Computed values

We ran rev-vdW-DF2 on Bi_Hf (13-fold site) in Hf3Te2 (I4/mmm) (1 of 15 replaced) and found that its density of states N(E) averaged over approximately EF ± 0.4 eV is 0.556 states/eV per atom.

We ran HSE06 on Sn_Ga in Ca2Cu3Ga2 (C2/m) (1 of 8 replaced) and found that its density of states N(E) averaged over approximately EF ± 0.4 eV is 0.332 states/eV per atom.